DFT results

At the PET-MAD-S 1.6 (machine-learned potential) level, Cu2CdPbS4 [I-42m] (remark: without LO-TO splitting) shows a highest zone-center phonon of 302 cm-1. According to PET-OMat-S (machine-learned potential), Hf6NiPt [Pm-3] has a bulk modulus of 123 GPa. According to HSE, GeNb2SiSb2 [P-4m2] has a formation energy of -0.49 eV/atom. At the GGA-PBEsol level, Mg3N2 [R-3c] (uniaxial strain ∥ [0001]: -0.5%) shows a volume of 12.0 Å³/atom. According to HSE, Cu2InGaS4 [I-4] has a calculated smallest direct gap of 1.706 eV. At the r²SCAN level, ScBS3 [C2/m] shows a lowest optical phonon at the zone centre (negative if imaginary) of 124.0 cm⁻¹, a mean electronic relative permittivity of 8.348 and a long-wavelength refractive index (mean over directions) of 2.889. According to r2SCAN-L, La2YC3O9F3 [Amm2] (remark: doubtful) has a hole mass (harmonic mean over directions) of 2.567 m_e. At the HSE level, Hf3RhCu2 [P4/mmm] shows a formation energy of -0.36 eV/atom. According to GGA-PBEsol, LiCu2N2 [I4/mmm] (remark: without LO-TO splitting) has a highest zone-center phonon of 941 cm-1. At the vdW-DF-cx level, laitakarite (Bi4Se3) (uniaxial strain ∥ [1-100]: -4.5%) shows an energy relative to the unstrained cell of 7.158 meV/atom and a uniaxial stress, positive in tension of -1.754 GPa. According to r²SCAN, RbCdP [P4/nmm] has a calculated band gap of 0.94 eV. At the HSE level, MgZr3N [Pmmm] shows a volume of 19.0 Å³/atom. According to GGA-PBEsol, Ga3AlAs4 [R3m] has a volume of 22.7 Å³/atom. At the r²SCAN level, Sr2AlAsO6 [Fm-3m] (remark: without LO-TO splitting) shows a highest zone-center phonon of 800 cm-1. According to HSE, ScInSe2 [P63/mmc] has a lowest optical phonon at the zone centre (negative if imaginary) of 36.02 cm⁻¹. At the HISS level, CaNbO3 [I4/mcm] shows a density of states within about 0.4 eV of the Fermi level of 0.249 states/eV per atom and a highest zone-centre vibration of the computed cell of 735.3 cm⁻¹.